trigonal Sn3TeS2Se3 [P3m1] by HSE06+D3(BJ) -> volume per atom 24 Å³/atom
trigonal Hf2CN4 [P-3m1] by QSGW -> calculated Eg 4.3 eV
monoclinic Zn4SSe2Te [Cm] by r2SCAN -> volume per atom 23 Å³/atom
CaLa2Se4 [Fd-3m], on the lattice of SrLa2Se4 by r2SCAN -> total (electronic + ionic) dielectric constant 13
tetragonal NbSiP [P4/nmm] by PET-MAD-S 1.6 (machine-learned potential) (remark: without LO-TO splitting) -> highest-frequency Γ mode without LO–TO splitting 439 1/cm
tetragonal AgCdTa [P4/nmm] by PET-OMat-S (machine-learned potential) (remark: without LO-TO splitting) -> highest-frequency Γ mode without LO–TO splitting 159 1/cm
orthorhombic W3MoGe8 [Immm] by PET-OMAD-S (machine-learned potential) -> largest normal-mode wavenumber at the simulation cell's Brillouin-zone center 257.5 1/cm, formation energy referenced to the I4/mmm phases of WGe2 and MoGe2 -0.288 meV per atom
orthorhombic AuRu [Fddd] by PET-OMat-S (machine-learned potential) -> volume per atom 16 Å³/atom
triclinic In3Au2CuNi3Pd3 [P-1] by r2SCAN -> mass per unit volume 11.88 g/cm³, mean NN distance 2.704 Å, a-axis lattice constant 5.488 Å, lattice parameter b 5.504 Å, length of lattice vector c 6.798 Å, avg. distance from Au to its 12 NNs 2.792 Å
tetragonal SnHfO4 [I41/a] by PET-OMat-S (machine-learned potential) (remark: doubtful: the cell and its end members may not have kept one structure) -> formation energy referenced to the P42/nmc phases of HfO2 and SnO2 -13.81 meV per atom
rhombohedral Al2In3AsSb4 [R3m] by PET-MAD-S 1.6 (machine-learned potential) -> softest optical mode frequency at q = 0 (negative if unstable) 26.95 1/cm
monoclinic NbLa2KO6 [C2/m], +1.5% biaxial strain in the (010) plane by PBEsol (remark: without LO-TO splitting) -> highest-frequency Γ mode without LO–TO splitting 771 1/cm
orthorhombic InLaS3 [Pnma] by r2SCAN -> hole effective mass (harmonic mean over directions) 0.617 m_e, largest normal-mode wavenumber at the simulation cell's Brillouin-zone center 324.0 1/cm
triclinic C2BrNO [P-1] by LDA -> electron band mass 3.01 m_e
BaIrO2 [Cmcm] by MACE-MPA-0 (machine-learned potential) -> heat of formation -1.6 eV atom⁻¹
hexagonal ZnSrOTe [P63mc] by r²SCAN+D3(BJ)-ATM -> ⟨ε∞⟩ 5.454, zero-frequency electronic refractive index (directional average) 2.335, extraordinary minus ordinary refractive index -0.307